## C8H8O2Te2 (P-1)
HSE06+D3 results
unit-cell parameter a: 4.087 Å
length of lattice vector b: 5.922 Å
c: 10.52 Å
ρ: 2.619 g/cm3
mean NN distance: 1.240 Å
shortest Te–X distance (X in the first shell): 2.065 Å

## Sn3Pb3S2Te4 (Pm), uniaxial strain ∥ [100]: +1%
DFT-HSE06 results
unit-cell parameter a: 7.744 Å
length of lattice vector b: 4.408 Å
c: 10.99 Å
ρ: 6.870 g/cm3
mean NN distance: 2.909 Å
shortest Sn–X distance (X in the first shell): 2.677 Å